Co3Si2Ge2 [Cm] | HSE06 | density of states within about 0.4 eV of the Fermi level: 0.450 states/eV per atom
Pd2La2PAsO2 [P4mm], neutral lanthanum vacancy defect (site 1 of 2), 32 atoms per supercell | r2SCAN | density of states within about 0.4 eV of the Fermi level: 0.320 states/eV per atom
PdPt5Te12 [C2/m], neutral tellurium vacancy defect (site 3 of 4), 36 atoms per supercell | HSE06+D3(BJ) | density of states within about 0.4 eV of the Fermi level: 0.293 states/eV per atom
Cu5Ni2Co [Pm], neutral copper vacancy defect (next to 10 Cu and 2 Ni), 32 atoms per supercell | HSE06 | density of states within about 0.4 eV of the Fermi level: 0.254 states/eV per atom | spin polarisation near the Fermi level: -15.96 % | net spin moment of the cell: 14.68 μB | largest spin moment on one atom: 2.186 μB
Fe4TiZr3H4 [Fmm2] | r2SCAN (remark: doubtful: the cells may be in different spin or electronic states, so their differences needn't come from the stated change) | density of states within about 0.4 eV of the Fermi level: 0.442 states/eV per atom | shear modulus (Hill average): 69.53 GPa | Young's modulus (Hill average): 175.3 GPa | energy of mixing from TiFeH and ZrFeH in the Pmma structure: -1.789 meV/atom
Ti4NO [I41md] | LDA | density of states within about 0.4 eV of the Fermi level: 0.570 states/eV per atom
Ni2In3 [P-3m1], Sc substituting for Ni, 5.56% Sc | r2SCAN | density of states within about 0.4 eV of the Fermi level: 0.337 states/eV per atom
MnBa3Sb2O6 [P-3m1] | r2SCAN | density of states within about 0.4 eV of the Fermi level: 0.190 states/eV per atom | spin polarisation near the Fermi level: 20.14 % | shear modulus (Hill average): 46.51 GPa | Young's modulus (Hill average): 116.0 GPa | elastic constant C11: 152.0 GPa | elastic constant C12: 48.59 GPa
Cu2AgPt [P4/mmm], silver-site lithium, site fraction 1/8 | r2SCAN | density of states within about 0.4 eV of the Fermi level: 0.374 states/eV per atom
Ti2Pt2Se7Te [Pm], Mo substituting for Pt (next to 5 Se and 1 Te), 1 in 4 | v2-sregTM | density of states within about 0.4 eV of the Fermi level: 0.456 states/eV per atom
Fe5Hf [F-43m] | r2SCAN | density of states within about 0.4 eV of the Fermi level: 0.396 states/eV per atom | spin polarisation near the Fermi level: -19.31 % | largest spin moment on one atom: 3.038 μB
Pt3NiSr2SiGe3 [P-4m2] | r2SCAN | density of states within about 0.4 eV of the Fermi level: 0.494 states/eV per atom | energy of mixing from Sr2NiPt3Si4 and Sr2NiPt3Ge4 in the P-4m2 structure: 0.825 meV/atom
AlGaLa [P6_3/mmc], aluminum-site silicon, site fraction 1/8 | HSE12s | density of states within about 0.4 eV of the Fermi level: 0.436 states/eV per atom
BiIn4Te3 [I4/mmm], neutral indium vacancy defect (next to 1 Bi and 5 Te), 32 atoms per supercell | HISS | density of states within about 0.4 eV of the Fermi level: 0.269 states/eV per atom
B2 RuV [Pm-3m], vanadium-site indium, site fraction 1/16 | PBEsol | density of states within about 0.4 eV of the Fermi level: 1.421 states/eV per atom
ScGe2 (scandium digermanide) [Cmcm], germanium-site gallium (next to 2 Ge and 6 Sc), site fraction 1/36 | HSE06 | density of states within about 0.4 eV of the Fermi level: 0.332 states/eV per atom
Ti2NiB2 [P4/mbm], Pd substituting for Ni, 1 in 8 | r2SCAN | density of states within about 0.4 eV of the Fermi level: 0.566 states/eV per atom
InMg2SrGe [I4mm], magnesium-site calcium, site fraction 1/10 | r2SCAN | density of states within about 0.4 eV of the Fermi level: 0.293 states/eV per atom
AgPd2Se4 [Fd-3m], neutral antisite silver on the palladium sublattice, 56 atoms per supercell | optB86b-vdW | density of states within about 0.4 eV of the Fermi level: 0.512 states/eV per atom
Zr7C3N4 [Cm], carbon-site silicon (site 2 of 3), site fraction 1/9 | LDA | density of states within about 0.4 eV of the Fermi level: 0.261 states/eV per atom
In5Ti2 [P4/mbm] | PBEsol | density of states within about 0.4 eV of the Fermi level: 0.668 states/eV per atom
Ti6C5F [C2/m] | HSE06 | density of states within about 0.4 eV of the Fermi level: 0.248 states/eV per atom
NiTiHf2 [P4/mmm], hafnium-site niobium, site fraction 1/16 | OFR2 | density of states within about 0.4 eV of the Fermi level: 1.041 states/eV per atom
δ-Al3Pd2, aluminum-site magnesium (6-fold site), site fraction 1/27 | HSE06 | density of states within about 0.4 eV of the Fermi level: 0.204 states/eV per atom
Mg2IrAl3 [R-3m] | PBEsol | density of states within about 0.4 eV of the Fermi level: 0.356 states/eV per atom
AlTa3C2 [P6_3/mmc], tantalum-site hafnium (3-fold site), x_Hf = 16.7% | LDA | density of states within about 0.4 eV of the Fermi level: 0.290 states/eV per atom
Au2IrMg3 [P4/mmm], magnesium-site cadmium (next to 4 Au, 4 Ir and 6 Mg), site fraction 1/12 | r²SCAN+SOC | density of states within about 0.4 eV of the Fermi level: 0.306 states/eV per atom
Cu4Ag5 [I4mm], neutral silver vacancy defect (site 1 of 5), 36 atoms per supercell | PBEsol (remark: doubtful: it relaxed to a cell whose proportions differ from the given one's by over 8%) | density of states within about 0.4 eV of the Fermi level: 0.290 states/eV per atom
GaIr6Ru [P4/mmm] | HSE12s | density of states within about 0.4 eV of the Fermi level: 0.439 states/eV per atom
PtCoMn6 [P4/mmm], neutral manganese vacancy defect (next to 2 Co, 8 Mn and 2 Pt), 32 atoms per supercell | PBEsol (remark: doubtful: the cells may be in different spin or electronic states, so their differences needn't come from the stated change) | density of states within about 0.4 eV of the Fermi level: 0.994 states/eV per atom | spin polarisation near the Fermi level: -5.92 % | net spin moment of the cell: 10.44 μB | largest spin moment on one atom: 2.392 μB
Nb5Se4 [I4/m], selenium-site nitrogen, site fraction 1/12 | PBEsol | density of states within about 0.4 eV of the Fermi level: 0.520 states/eV per atom
NbTi3Ge8 [C222], titanium-site hafnium (site 2 of 2), site fraction 1/6 | PBEsol | density of states within about 0.4 eV of the Fermi level: 0.319 states/eV per atom